Simulation summary

According to DFT-HSE06, TlBiSnO₆ (P312) has a calculated smallest direct band-gap energy E_g,dir of 1.02 eV.
At the DFT-r2SCAN level, FeScGaAlN4 (Pc) shows a calculated smallest direct band-gap energy E_g,dir of 1.79 eV.
According to DFT-HSE06, MgTi3O4N2 (P1) has a calculated smallest direct band-gap energy E_g,dir of 3.47 eV.
At the DFT-r2SCAN level, SrZnS2 (Pca21) shows a calculated smallest direct band-gap energy E_g,dir of 1.68 eV.
At the r2SCAN+rVV10 level, InAlN₂ (P3m1) (ISPIN = 1) shows a calculated smallest direct band-gap energy E_g,dir of 1.35 eV. Measurements on Al0.5In0.5N (alloy, wurtzite, P63mc) find an optical gap of 2.56 eV (film, sputtered on sapphire, degenerate n-type 10^20-10^21 cm-3, Burstein-Moss shifted).
At the DFT-HSE06 level, Y₈MnFe₄Sc₂GaO₂₄ (I4₁) shows a calculated smallest direct band-gap energy E_g,dir of 2.76 eV and a calculated E_g^SOC of 2.73 eV.
At the DFT-HSE06 level, Rb₃Li₂I₅ (Pnma) shows a calculated smallest direct band-gap energy E_g,dir of 4.45 eV and a calculated E_g^SOC of 4.21 eV.
At the DFT-HSE06 level, Cu(SO₂)₄(AsF₆)₂ (P2₁/c) shows a calculated smallest direct band-gap energy E_g,dir of 4.57 eV.
At the r2SCAN+rVV10 level, AlSnTaO₆ (P2₁) shows a calculated smallest direct band-gap energy E_g,dir of 3.71 eV.
At the r2SCAN+U level, ZrV₂O₅ (P2₁/c) shows a calculated smallest direct band-gap energy E_g,dir of 1.14 eV.
According to DFT-r2SCAN, ScAl₂N₃ (P6₃/mmc) has a calculated smallest direct band-gap energy E_g,dir of 2.47 eV.
According to r2SCAN+U+rVV10, Co₂SnO₅ (C2/c) (ISPIN = 1) has a calculated smallest direct band-gap energy E_g,dir of 2.01 eV.